DFT results

Compound	Symmetry	Case	Method	Remark	ΔE$_{sub}$ [eV]
wolframite-type ScNbO$_4$	P2/c	$\mathrm{Zn_{Sc}}$ defect, 1 of 8 replaced	SevenNet-l3i5 (machine-learned potential)	-	6.4
Ca2 Pt4 Sn1 Zn3	P$\bar{4}$m2	$\mathrm{In_{Zn}}$ defect (5-fold site), 1 of 12 replaced	PET-OMAD-S (machine-learned potential)	-	0.2
Ge1 Mg3 P4 Rb2	C222	$\mathrm{S_{P}}$ defect, 1 of 16 replaced	SevenNet-0 (machine-learned potential)	-	-1.7
YAgZrS4	Imma	I substituting for S (next to 1 Ag, 2 Y and 1 Zr), 1 in 16	HSE	doubtful: it includes the strain energy of another functional's geometry	1.1
As2 Ba1 Ca1 Cd1	Cmc2$_1$	$\mathrm{La_{Ba}}$ defect, 1 of 6 replaced	r²SCAN+SOC	doubtful: it includes the strain energy of another functional's geometry	0.7
Ti6N	C2/m	W substituting for Ti, 1 in 24	SevenNet-0 (machine-learned potential)	-	0.2
L12 Pt$_3$In	Pm$\bar{3}$m	$\mathrm{Cd_{Pt}}$ defect, 1 of 24 replaced	r²SCAN+rVV10+SOC	-	-0.1
anti-ThCr2Si2-type La$_2$BiO$_2$	-	$\mathrm{Cl_{O}}$ defect, 1 of 10 replaced	r²SCAN	-	3.2